Calculated properties

1. In-Ga-Zn oxide (amorphous, 4:2:3 metal atomic ratio), In atom (with a share of the trapped electrons; neighbours O at 2.11, 2.18, 2.35, 2.42 and 2.43 Å; nearest metal Ga at 2.90 Å; 1.76 Å from the defect) at an O vacancy (charge 0; the missing O was bonded to 2 In and 1 Ga; nearest metals Ga at 1.6 Å, In at 1.8 Å, In at 1.9 Å, In at 3.1 Å and Ga at 3.3 Å): r2SCAN meta-GGA (remark: a learned potential made the glass) number of s electrons gained within the atom's sphere on introducing the defect 0.09
2. non-crystalline Ga₂O₃, Ga atom (with a share of the trapped electrons; neighbours O at 1.86, 1.89 and 1.94 Å; nearest metal Ga at 2.41 Å; 3.6 Å from the defect) at an O vacancy holding one H (charge -1; as H on metal; the missing O was bonded to 4 Ga; nearest metals Ga at 1.9 Å, Ga at 2.1 Å, Ga at 2.2 Å, Ga at 2.3 Å and Ga at 3.2 Å): r2SCAN meta-GGA (remark: a learned potential made the glass; metals trap two of the electrons, and in HSE06 such forms are almost never as stable as charge +1) number of s electrons gained within the atom's sphere on introducing the defect 0.10
3. amorphous InGaZnO4 of low density (5.24 g/cm³), In atom (with a share of the trapped electrons; neighbours O at 2.06, 2.11 and 2.13 Å; nearest metal In at 2.86 Å; 5.0 Å from the defect) at interstitial H (charge -1; as a hydroxyl; nearest metals Zn at 2.4 Å, In at 2.6 Å, In at 3.0 Å, Ga at 3.2 Å and Ga at 3.2 Å): r2SCAN meta-GGA (remark: a learned potential made the glass; metals trap two of the electrons, and in HSE06 such forms are almost never as stable as charge +1; includes a lasting rearrangement of the glass) number of s electrons gained within the atom's sphere on introducing the defect 0.06
4. In-Ga-Zn oxide (amorphous, 2:1:2 metal atomic ratio), In atom (with a share of the trapped electrons; neighbours O at 2.20, 2.24, 2.24, 2.32 and 2.39 Å; nearest metal Zn at 2.87 Å; 1.86 Å from the defect) at an O vacancy (charge 0; the missing O was bonded to 2 In, 1 Ga and 1 Zn; nearest metals Zn at 1.5 Å, In at 1.9 Å, Ga at 2.5 Å, In at 2.6 Å and Zn at 3.1 Å): r2SCAN meta-GGA (remark: a learned potential made the glass) number of s electrons gained within the atom's sphere on introducing the defect 0.09
5. a-InGaO (In:Ga = 2:1), In atom (with a share of the trapped electrons; neighbours O at 2.14, 2.19, 2.31 and 2.36 Å; nearest metal In at 2.84 Å; 1.7 Å from the defect) at an O vacancy (charge 0; the missing O was bonded to 2 In and 1 Ga; nearest metals In at 1.7 Å, In at 1.7 Å, Ga at 2.6 Å, Ga at 3.1 Å and Ga at 3.3 Å): r2SCAN meta-GGA (remark: a learned potential made the glass; it may ionize in a larger cell) number of s electrons gained within the atom's sphere on introducing the defect 0.15
6. a-InGaO (In:Ga = 1:1), Ga atom (with a share of the trapped electrons; neighbours O at 1.86, 1.90 and 1.99 Å; nearest metal In at 2.55 Å; 1.61 Å from the defect) at an O vacancy (charge 0; the missing O was bonded to 1 In and 2 Ga; nearest metals Ga at 1.6 Å, In at 2.2 Å, Ga at 3.1 Å, Ga at 3.7 Å and In at 3.8 Å): r2SCAN meta-GGA (remark: a learned potential made the glass) number of s electrons gained within the atom's sphere on introducing the defect 0.10
7. a-InGaO (In:Ga = 3:1), In atom (with a share of the trapped electrons; neighbours O at 2.06, 2.16, 2.27 and 2.47 Å; nearest metal In at 2.80 Å; 3.88 Å from the defect) at interstitial H (charge -1; as a hydroxyl; nearest metals In at 2.7 Å, In at 2.7 Å, In at 2.7 Å, In at 2.8 Å and In at 2.9 Å): r2SCAN meta-GGA (remark: a learned potential made the glass; it may ionize in a larger cell; metals trap two of the electrons, and in HSE06 such forms are almost never as stable as charge +1) number of s electrons gained within the atom's sphere on introducing the defect 0.20
8. In-Ga-Zn oxide (amorphous, 1:1:2 metal atomic ratio), In atom (with a share of the trapped electrons; neighbours O at 2.16, 2.19 and 2.20 Å; nearest metal Zn at 2.75 Å; 3.31 Å from the defect) at interstitial H (charge -1; as a hydroxyl; nearest metals Zn at 2.4 Å, Zn at 2.5 Å, Zn at 2.6 Å, In at 2.8 Å and Zn at 3.1 Å): r2SCAN meta-GGA (remark: a learned potential made the glass; it may ionize in a larger cell; metals trap two of the electrons, and in HSE06 such forms are almost never as stable as charge +1) number of s electrons gained within the atom's sphere on introducing the defect 0.23
9. In-Ga-Zn oxide (amorphous, 1:1:4 metal atomic ratio), In atom (with a share of the trapped electrons; neighbours O at 2.19, 2.28, 2.34 and 2.63 Å; nearest metal In at 3.36 Å; 1.83 Å from the defect) at an O vacancy (charge 0; the missing O was bonded to 2 In and 2 Zn; nearest metals In at 1.8 Å, In at 2.2 Å, Zn at 2.4 Å, Zn at 3.0 Å and Zn at 3.4 Å): r2SCAN meta-GGA (remark: a learned potential made the glass; it may ionize in a larger cell) number of s electrons gained within the atom's sphere on introducing the defect 0.22
10. In-Ga-Zn oxide (amorphous, 1:3:2 metal atomic ratio), In atom (with a share of the trapped electrons; neighbours O at 2.06, 2.17, 2.24 and 2.43 Å; nearest metal Ga at 2.57 Å; 4.96 Å from the defect) at an O vacancy holding one H (charge -1; as H on metal; the missing O was bonded to 2 Ga and 1 Zn; nearest metals Zn at 1.9 Å, Ga at 2.0 Å, Ga at 2.7 Å, Ga at 3.2 Å and In at 3.4 Å): r2SCAN meta-GGA (remark: a learned potential made the glass; metals trap two of the electrons, and in HSE06 such forms are almost never as stable as charge +1) number of s electrons gained within the atom's sphere on introducing the defect 0.15
11. In-Ga-Zn oxide (amorphous, 2:1:1 metal atomic ratio), Ga atom (with a share of the trapped electrons; neighbours O at 1.88, 1.89 and 1.99 Å; nearest metal In at 2.80 Å; 1.66 Å from the defect) at an O vacancy (charge 0; the missing O was bonded to 2 In, 1 Ga and 1 Zn; nearest metals Ga at 1.7 Å, In at 2.0 Å, In at 2.2 Å, Zn at 2.2 Å and Zn at 3.1 Å): r2SCAN meta-GGA (remark: a learned potential made the glass; it may ionize in a larger cell) number of s electrons gained within the atom's sphere on introducing the defect 0.10
12. amorphous In-Ga-Zn oxide (In:Ga:Zn = 4:1:1), In atom (with a share of the trapped electrons; neighbours O at 2.15, 2.21, 2.24 and 2.35 Å; nearest metal Ga at 2.71 Å; 4.44 Å from the defect) at an O vacancy holding one H (charge -1; as H on metal; the missing O was bonded to 2 In and 2 Ga; nearest metals Ga at 1.8 Å, Ga at 2.2 Å, In at 2.3 Å, In at 2.3 Å and Ga at 3.4 Å): r2SCAN meta-GGA (remark: a learned potential made the glass; the structure isn't a minimum in HSE06; it may ionize in a larger cell; metals trap two of the electrons, and in HSE06 such forms are almost never as stable as charge +1) number of s electrons gained within the atom's sphere on introducing the defect 0.16
13. a-InGaO (In:Ga = 1:2), Ga atom (with a share of the trapped electrons; neighbours O at 1.87, 1.89 and 1.93 Å; nearest metal In at 2.69 Å; 4.56 Å from the defect) at interstitial H (charge -1; as a hydroxyl; nearest metals Ga at 2.5 Å, In at 2.6 Å, Ga at 2.6 Å, In at 2.8 Å and Ga at 2.9 Å): r2SCAN meta-GGA (remark: a learned potential made the glass; metals trap two of the electrons, and in HSE06 such forms are almost never as stable as charge +1; includes a lasting rearrangement of the glass) number of s electrons gained within the atom's sphere on introducing the defect 0.07
14. In-Ga-Zn oxide (amorphous, 5:1:3 metal atomic ratio), In atom (with a share of the trapped electrons; neighbours O at 2.17, 2.23, 2.24 and 2.25 Å; nearest metal Zn at 2.64 Å; 3.34 Å from the defect) at interstitial H (charge -1; as a hydroxyl; nearest metals Zn at 2.4 Å, Zn at 2.5 Å, In at 2.5 Å, In at 2.9 Å and In at 3.3 Å): r2SCAN meta-GGA (remark: a learned potential made the glass; it may ionize in a larger cell; metals trap two of the electrons, and in HSE06 such forms are almost never as stable as charge +1; includes a lasting rearrangement of the glass) number of s electrons gained within the atom's sphere on introducing the defect 0.13
15. amorphous Ga-Zn oxide (Ga:Zn = 5:1), Ga atom (with a share of the trapped electrons; neighbours O at 1.86, 1.90 and 1.97 Å; nearest metal Zn at 2.46 Å; 3.35 Å from the defect) at interstitial H (charge -1; as a hydroxyl; nearest metals Ga at 2.3 Å, Zn at 2.8 Å, Ga at 3.0 Å, Ga at 3.1 Å and Ga at 3.1 Å): r2SCAN meta-GGA (remark: a learned potential made the glass; metals trap two of the electrons, and in HSE06 such forms are almost never as stable as charge +1) number of s electrons gained within the atom's sphere on introducing the defect 0.18
16. a-GaZnO (Ga:Zn = 1:1), Zn atom (with a share of the trapped electrons; neighbours O at 1.96, 2.01 and 2.21 Å; nearest metal Ga at 2.38 Å; 1.82 Å from the defect) at an O vacancy holding one H (charge -1; as H on metal; the missing O was bonded to 2 Ga and 2 Zn; nearest metals Ga at 1.3 Å, Zn at 1.8 Å, Zn at 2.1 Å, Zn at 3.2 Å and Zn at 3.4 Å): r2SCAN meta-GGA (remark: a learned potential made the glass; metals trap two of the electrons, and in HSE06 such forms are almost never as stable as charge +1) number of s electrons gained within the atom's sphere on introducing the defect 0.09
17. a-InZnO (In:Zn = 1:1), In atom (with a share of the trapped electrons; neighbours O at 2.08, 2.18, 2.33 and 2.57 Å; nearest metal Zn at 2.82 Å; 3.64 Å from the defect) at interstitial H (charge -1; as a hydroxyl; nearest metals Zn at 2.4 Å, Zn at 2.4 Å, Zn at 2.5 Å, In at 2.7 Å and In at 3.0 Å): r2SCAN meta-GGA (remark: a learned potential made the glass; it may ionize in a larger cell; metals trap two of the electrons, and in HSE06 such forms are almost never as stable as charge +1) number of s electrons gained within the atom's sphere on introducing the defect 0.16
18. In-Ga-Zn oxide (amorphous, 3:1:2 metal atomic ratio), In atom (with a share of the trapped electrons; neighbours O at 2.16, 2.20, 2.30 and 2.37 Å; nearest metal In at 2.81 Å; 4.07 Å from the defect) at interstitial H (charge -1; as a hydroxyl; nearest metals In at 2.6 Å, In at 2.7 Å, In at 3.0 Å, In at 3.0 Å and In at 3.1 Å): r2SCAN meta-GGA (remark: a learned potential made the glass; the structure isn't a minimum in HSE06; it may ionize in a larger cell; metals trap two of the electrons, and in HSE06 such forms are almost never as stable as charge +1; includes a lasting rearrangement of the glass) number of s electrons gained within the atom's sphere on introducing the defect 0.10
19. amorphous In-Ga-Zn oxide (In:Ga:Zn = 1:2:1), In atom (with a share of the trapped electrons; neighbours O at 2.14, 2.15, 2.21 and 2.41 Å; nearest metal Ga at 2.67 Å; 1.85 Å from the defect) at an O vacancy holding one H (charge -1; as H on metal; the missing O was bonded to 2 In and 1 Ga; nearest metals Ga at 1.6 Å, In at 1.9 Å, In at 2.3 Å, In at 3.2 Å and Zn at 3.3 Å): r2SCAN meta-GGA (remark: a learned potential made the glass; metals trap two of the electrons, and in HSE06 such forms are almost never as stable as charge +1) number of s electrons gained within the atom's sphere on introducing the defect 0.13
20. amorphous In-Ga-Zn oxide (In:Ga:Zn = 2:2:1), Zn atom (with a share of the trapped electrons; neighbours O at 2.03, 2.10 and 2.18 Å; nearest metal Ga at 2.50 Å; 4.5 Å from the defect) at interstitial H (charge -1; as a hydroxyl; nearest metals Zn at 2.5 Å, In at 2.7 Å, In at 2.8 Å, Ga at 2.9 Å and Zn at 2.9 Å): r2SCAN meta-GGA (remark: a learned potential made the glass; it may ionize in a larger cell; metals trap two of the electrons, and in HSE06 such forms are almost never as stable as charge +1; includes a lasting rearrangement of the glass) number of s electrons gained within the atom's sphere on introducing the defect 0.05
21. amorphous In-Zn oxide (In:Zn = 1:2), In atom (with a share of the trapped electrons; neighbours O at 2.07, 2.11, 2.26 and 2.33 Å; nearest metal In at 3.05 Å; 2.78 Å from the defect) at interstitial H (charge -1; as a hydroxyl; nearest metals Zn at 2.4 Å, Zn at 2.5 Å, In at 2.6 Å, In at 2.6 Å and In at 2.8 Å): r2SCAN meta-GGA (remark: a learned potential made the glass; it may ionize in a larger cell; metals trap two of the electrons, and in HSE06 such forms are almost never as stable as charge +1; includes a lasting rearrangement of the glass) number of s electrons gained within the atom's sphere on introducing the defect 0.07